Simulation summary

TASK gives phosphorus substituting for a threefold-coordinated silicon atom bonded to three nitrogen atoms close to the interface of SiO2 on Si3N4 (at a depth of 6.8 Å in amorphous Si3N4 from interface 1) (remark: one site in one model; a metastable level in HSE06; the glass itself may hold the carrier; the same calculation in HSE06 missed its lab check) an ε(+1/0) − E_VBM, a-Si3N4 of 0.84 eV.